Formula & Space group & System & Theory & Result & observed \\
\hline
Ta3AlC2 & P63/mmc, no. 194 & -1.2% (10-10) biaxial strain & r²SCAN & DOS within ~0.4 eV of E_F 0.171 states/eV per atom; strain energy E_s 6.037 meV atom⁻¹; mean in-plane stress σ_∥ (positive = tensile) -6.213 GPa & - \\
ZnSO4 & F-43m, no. 216 & under an applied pressure of 3 GPa & HSE06@PBE & calculated VBM–CBM gap 6.77 eV & - \\
KInP2S7 & C2, no. 5 & -3% (010) biaxial strain & PBEsol & conduction-band effective mass 1.27 mₑ & - \\
NbN & Fm-3m, no. 225 & - & PBEsol & heat of formation -1.20 eV/atom & NbN (hexagonal): formation enthalpy = -56.8 kcal/mol \\